First-principles data

Q: What does PET-OMat-S (machine-learned potential) give for HfMoSn2S8 [C2/m]?
A: The VRH shear modulus G is 22.55 GPa, the VRH Young's modulus is 55.03 GPa, the Hill-averaged Poisson ratio is 0.220, the longitudinal sound velocity v_l (polycrystalline) is 3.746 km/s, the transverse sound velocity v_t of the polycrystalline aggregate is 2.244 km/s and the Debye temperature derived from elastic moduli is 257.2 K.